Within DFT (r2SCAN), YCr2Si2C in P4/mmm is found to have a V/N of 14 Å^3/atom.